LDA run on monoclinic ZrO2, (001) facet, 10.6 Å thick film finished: electron affinity = 3.7 eV [lab value: ZrO2 (phase not stated): electron affinity = 2.5 eV]